Calculated properties

Crystal	Space group	System	Theory	Remark	Result
Nb2Br5Cl3	Cm	-	PET-OMat-S+D3(BJ) (machine-learned potential)	-	atomic volume 27.7 Å3/atom
Hg5SeTe4 (010)	Cm	t_film = 9.1 Å	DFT (PBEsol)	-	theoretical band gap E_g 0.60 eV
orthorhombic PtSi	Pnma	(010) surface, 7.2 Å film	MACE-MPA-0 (machine-learned potential)	-	surface formation energy 1.46 J/m2
GaAl5	C2/m	neutral Al antisite on the Ga site, gallium-rich, 36 atoms/cell	PET-MAD-S 1.6 (machine-learned potential)	-	E_f -0.21 eV
CuAu-type NaBi (110)	-	t_film = 4.8 Å	PBE+D3	-	workfunction 2.84 eV
body-centered tetragonal indium (001)	-	t_film = 8.6 Å	DFT (PBEsol)	-	nearest-neighbor distance averaged over all atoms 3.264 Å; vertical distance between the film's topmost and bottommost nuclei 6.543 Å
GeSi2C2Sn	Imm2	-	DFT (PBEsol)	-	bulk modulus B_0 121 GPa
Ni3Al4	C2/m	-	MEAM (force field)	doubtful: it relaxed to a cell whose proportions differ from the given one's by over 8%	bulk modulus B_0 113 GPa